At the RPBE level, Cl diffusion along the symmetrical [1-10] tilt boundary (Σ = 3, (111) boundary plane) in face-centred cubic Cu (remark: the same calculation in r2SCAN missed its lab check) shows a ΔE$_{sub}$ of Cl relative to the most stable Cl state there of 0.00 eV and a relative energy of the substitutional Cl–vacancy pair on Cu sites, referenced to the most stable Cl state there of 0.21 eV.

According to DFT (PBEsol), chlorine interfacial diffusion at the coincidence-lattice interface of Rh(111) against Si$_3$N$_4$(0001) in its β phase (domain-matched at 25:3 surface unit cells, 30° twist, Si$_3$N$_4$ carrying strains of 2% and 2%) (remark: the same calculation in r2SCAN missed its lab check; an idealized interface) has a ΔE$_{sub}$ of Cl relative to the most stable Cl state there of 0.00 eV, a relative energy of the substitutional Cl–vacancy pair on Rh sites, referenced to the most stable Cl state there of 0.08 eV and an energy of the Cl interstitial/interstitialcy relative to the lowest-energy Cl configuration there of 0.43 eV.

At the DFT (PBEsol) level, Cl diffusion along the coincidence interface of W(001) with TiN(001) (domain-matched at 8:9 surface unit cells, 45° twist, TiN carrying strains of -0.2% and -0.2%) (remark: the same calculation in r2SCAN missed its lab check; an idealized interface) shows a ΔE$_{sub}$ of Cl relative to the most stable Cl state there of 0.20 eV, a relative energy of the substitutional Cl–vacancy pair on W sites, referenced to the most stable Cl state there of 0.54 eV and an energy of the Cl interstitial/interstitialcy relative to the lowest-energy Cl configuration there of 0.00 eV.